Calculated properties

Sc2Zr2Ag in I4/mmm, tetragonal by r2SCAN → shortest Sc–Ag bond length 2.99 angstrom, shortest Sc–Zr bond length 3.21 angstrom
C20H20AsF6O4S12 in P-1, triclinic by r²SCAN+rVV10 → shortest C–H bond length 1.09 angstrom, closest C–C contact distance 1.36 angstrom, shortest C–O bond length 1.40 angstrom, shortest C–S bond length 1.73 angstrom, shortest As–F bond length 1.74 angstrom
VIr2Al8 in Immm, orthorhombic by r2SCAN → ε2^inter(0.5 eV) 8.4, ε2^inter(0.75 eV) 13, ε2^inter(1 eV) 19, ε2^inter(1.25 eV) 20, ε2^inter(1.5 eV) 23, ε2^inter(2 eV) 17
La3RhIn3Sn2 in P-62m by r2SCAN → bulk modulus 64 GPa